DFT results

hybrid DFT (HSE06) gives EuAu₂Cl₈ (I422) a computed minimum direct band gap of 0.34 eV.
r2SCAN+rVV10 predicts that MgHBr (Pbca) has a formation energy from the elements of -0.92 eV atom⁻¹.
DFT (r2SCAN) predicts that La₃Pt₄Sb₄ (Immm) has a bare intraband plasma frequency ħω_p of 2.42 eV, an unscreened plasma energy (minimum over polarisation directions) of 1.35 eV, a lowest plasmon energy of 12.59 eV, a solar absorptance at zero transmittance of 52 %, a luminous transmittance of a 10 nm thick film of 32 % and a bandwidth of hyperbolic dispersion of 0.00 eV.
r2SCAN shifted to the HSE06 gap gives PdAu₂F₈ (P2₁/c) a static index of refraction (electronic only) of 1.84, an ε∞ of 3.39, a refractive index at 589 nm of 1.91, a birefringence Δn at long wavelengths of 0.326, a birefringence value (Δn) at λ = 589 nm of 0.380 and a reciprocal dispersive power of 14.
hybrid DFT (HSE06) gives Co₂F₅ (P-1) a largest unsigned sphere-projected magnetic moment among cobalt sites of 3.14 Bohr magnetons and a largest unsigned sphere-projected magnetic moment among fluorine sites of 0.12 Bohr magnetons.
r2SCAN+U+rVV10 shifted to the HSE06 gap predicts that CoRe₂O₈·4H₂O (P-1) has a principal refractive index at 589 nm (35° from b) of 1.84, a RI at 589 nm (51° from the c axis) of 1.88 and a refractive index n for 589 nm light polarised in a different direction, also at 51° to [001] of 1.90.
DFT (r2SCAN) predicts that Mg₄RhPd (P4/mmm) has a λ at the reflectance dip of 520 nm and a R_min at the reflectivity dip of 44 %.
DFT (r2SCAN) predicts that La₈IrAg₂ (C2/m) has a number of electrons in occupied 4d states per Ag atom of 9.7 and an Ag 4d-band center vs. EF (occupied states) of -5.07 eV.